Computed values

With r2SCAN meta-GGA, we obtain for Mg3V2O8 (magnesium orthovanadate) [Cmce, No. 64] a theoretical VBM–CBM gap of 3.72 eV. Measurements on it find an optical gap of 3.85 eV (fundamental absorption boundary, optical absorption).